First-principles data

α-cristobalite SiO2(101) with 4.9 single silanols per nm², reaction O-GeH3* + O3 → O-GeH2(OOOH)* (oxidant's insertion; following O-H* + Ge2H6 → O-GeH3* + GeH4; the grafted Ge is bonded to one O of the surface; GeH3 = germyl), 1.63 nm² cell / RPBE//r2SCAN+rVV10 (remark: not checked against measurements; one determinant describes ozone poorly) / Ea (relative to the adsorbed state) 0.27 eV / apparent activation energy (TS relative to the separated reactants) 0.31 eV / reverse reaction barrier 2.55 eV / effective energy barrier (largest climb from any state to any later state on the path) 0.31 eV